Task: estimate the HISS result for interstitial H in a non-crystalline In-Mg-Zn mixed oxide (In:Mg:Zn = 3:1:2 by moles of metal) (remark: a learned potential made the glass; not checked against measurements).
Answer: standard deviation of ε(+1/-1) across sites (hydride only for q = -1) 0.27 eV

Task: estimate the DD-PBE0 result for the F_O defect in a-In-Ga-Zn-O with a cation ratio of In:Ga:Zn = 3:1:2 (remark: a learned potential made the glass; not checked against measurements; some sites trap no further electrons; some of its traps are shallow in r2SCAN, and may ionise in a larger cell).
Answer: σ of ε(+1/-1) over sites 0.40 eV